With GGA-PBEsol, we obtain for Ga2AsBi (space group R3m, #160) a heat of formation of -0.08 eV per atom.